{"formula": "tetragonal ordered Hf0.5Ti0.5N", "sg": "#123", "case": "1 + 1 superlattice", "xc": "DFT-PBE", "bulk resistivity × MFP, c direction [10⁻¹⁶ Ω m²]": 6.221}
{"formula": "hexagonal TiWN2", "sg": "#187", "xc": "DFT-r2SCAN", "bulk resistivity × MFP, c direction [10⁻¹⁶ Ω m²]": 83.23}